First-principles data

We ran DFT-PBE on tetragonal AlNiRuTi (P4mm, tetragonal) and found that its formation energy per atom is -0.65 eV/atom.
We ran SevenNet-l3i5 (machine-learned potential) on monoclinic Sn₄Ni₃Co₃Te₃S (Cm, monoclinic) and found that its formation energy per atom is -0.20 eV/atom.
We ran AM05 on LuInAl2O6 (R3) and found that its formation energy per atom is -2.77 eV/atom.
We ran DFT-PBE on monoclinic Si₅C₃Sn₂ (Cm, monoclinic) and found that its formation energy per atom is 0.23 eV/atom.
We ran PET-MAD-S 1.6 (machine-learned potential) on Al2Ru (Fm-3m) and found that its formation energy per atom is -0.34 eV/atom.
We ran WC on monoclinic Al₂Ga₃P₄As (Cm, monoclinic) (remark: doubtful: it includes the strain energy of another functional's geometry) and found that its formation energy per atom is -0.45 eV/atom.
We ran RPBE on Zn4Se2STe (Pm) (remark: doubtful: it includes the strain energy of another functional's geometry) and found that its formation energy per atom is -0.59 eV/atom.
We ran DFT-PBEsol on RuCuAl4 (R-3m) and found that its formation energy per atom is -0.24 eV/atom.
When a sheet of CdI2-type FeBr2 (P-3m1) (1 layer) is calculated with MACE-MPA-0 (machine-learned potential) (remark: doubtful: it includes the strain energy of another functional's geometry), the formation energy per atom is -0.56 eV/atom.
When tetragonal CoFeCr₄B₄ (P4/m, tetragonal) is calculated with DFT-PBEsol (remark: doubtful: it includes the strain energy of another functional's geometry), the formation energy per atom is -0.46 eV/atom.
We ran DFT (LDA) on monoclinic VWO₄ (P2₁, monoclinic) (remark: doubtful: it includes the strain energy of another functional's geometry) and found that its formation energy per atom is -2.53 eV/atom.
When hexagonal Co₂Pd (P6₃/mmc, hexagonal) is calculated with DFT-PBE, the formation energy per atom is 0.20 eV/atom.
We ran PBE+D3(BJ) on monoclinic Mo₃TaS₆Se₂ (Pm, monoclinic) and found that its formation energy per atom is -0.94 eV/atom.
We ran DFT-PBE on orthorhombic Al₂GaP₂As (Imm2, orthorhombic) (remark: doubtful: it includes the strain energy of another functional's geometry) and found that its formation energy per atom is -0.51 eV/atom.
When Nb5Se2S2 (C2/m) is calculated with PET-OMat-S (machine-learned potential), the formation energy per atom is -0.78 eV/atom.
We ran DFT-PBEsol on Sn3MgO4 (P-1) and found that its formation energy per atom is -1.61 eV/atom.
When Si2Ge3C7 (Cm) is calculated with PET-MAD-S 1.6 (machine-learned potential), the formation energy per atom is 0.68 eV/atom.
When rock-salt TiN (Fm-3m) is calculated with DFT-PBE, the formation energy per atom is -1.74 eV/atom. Experiment gives it a formation enthalpy of -338 kJ/mol (cubic, 298 K).
We ran DFT-r2SCAN on orthorhombic Bi₂O₂IBr (Pmn2₁, orthorhombic) and found that its formation energy per atom is -1.12 eV/atom.
We ran DFT-PBE on orthorhombic WMoTa₂Ti₄Si₈ (Amm2, orthorhombic) (remark: doubtful: it includes the strain energy of another functional's geometry) and found that its formation energy per atom is -0.35 eV/atom.
We ran MACE-MPA-0 (machine-learned potential) on cubic Cu₄OS (P-43m, cubic) and found that its formation energy per atom is -0.27 eV/atom.
We ran r2SCAN+rVV10 on WS2 (P63/mmc) and found that its formation energy per atom is -0.97 eV/atom. In the lab, WS2 (P63/mmc) shows a formation enthalpy of -259.4 kJ/mol (C7, 298.15 K).
We ran DFT-PBEsol on Ge2BiSb3Te5Se3 (Cm) and found that its formation energy per atom is -0.08 eV/atom.
When tetragonal IrLaSi₃ (I4mm, tetragonal) is calculated with PET-MAD-S 1.6 (machine-learned potential), the formation energy per atom is -0.90 eV/atom.
When tetragonal SnZrGeSiO₈ (I-4, tetragonal) is calculated with MACE-MPA-0 (machine-learned potential), the formation energy per atom is -2.43 eV/atom.
We ran DFT-PBE on Sn3SiGe4 (P-43m) and found that its formation energy per atom is 0.06 eV/atom.
We ran DFT (LDA) on an atomically thin sheet of monoclinic Sb₂SeTe₂ (Pm, monoclinic) (1 layer) (remark: doubtful: it includes the strain energy of another functional's geometry) and found that its formation energy per atom is -0.11 eV/atom.
We ran PET-OMat-S (machine-learned potential) on monoclinic Ni₂Co₂GeSi₃ (Pm, monoclinic) and found that its formation energy per atom is -0.43 eV/atom.
We ran PET-OMat-S (machine-learned potential) on monoclinic InCsTe₃ (P2₁/c, monoclinic) and found that its formation energy per atom is -0.59 eV/atom.
We ran DFT-PBEsol on BaAl2TiO6 (R-3) (remark: doubtful: it includes the strain energy of another functional's geometry) and found that its formation energy per atom is -3.04 eV/atom.
We ran DFT-PBEsol on rutile MoO₂ (P4₂/mnm, tetragonal) and found that its formation energy per atom is -1.98 eV/atom. When it is measured, the formation enthalpy is -1.879 eV/atom (tetragonal, TiO2 type, 298 K).
When orthorhombic Cd₄SSeTe₂ (Pmm2, orthorhombic) is calculated with DFT (LDA), the formation energy per atom is -0.46 eV/atom.